DFT results

When LiInP$_2$O$_7$ (P2$_1$, No. 4) is calculated with r²SCAN, the static dielectric constant is 6.1.
We ran r²SCAN on chromatite (CaCrO$_4$) and found that its static dielectric constant is 8.0.
When Mg$_2$MnVO$_6$ (P1, No. 1) is calculated with r2SCAN+U and HSE06, the static dielectric constant is 21.0.
When Y4MnSe7 (Cm) is calculated with r2SCAN+rVV10 and HSE06, the static dielectric constant is 27.7.
We ran r2SCAN and r2SCAN+rVV10 on Sn2SeS3 (Cm) and found that its static dielectric constant is 13.9.
We ran r²SCAN on Hf$_2$(CN$_2$)N$_2$ (P-3m1, No. 164) and found that its static dielectric constant is 17.3.
When KCuThS$_3$ (Cmcm, No. 63) is calculated with r²SCAN, the static dielectric constant is 11.5.
We ran r²SCAN on BaIn$_2$O$_4$ (Pnma, No. 62) and found that its static dielectric constant is 14.1.
When SrPdRhO$_6$ (P312, No. 149) is calculated with r2SCAN and HSE06, the static dielectric constant is 19.1.
We ran r²SCAN on Ca$_3$N$_2$ (C2/m, No. 12) and found that its static dielectric constant is 19.6.
When beta-MnTe$_2$O$_5$ is calculated with r2SCAN+U and HSE06, the static dielectric constant is 14.8.
We ran r²SCAN on YOF (Pnma, No. 62) and found that its static dielectric constant is 11.4.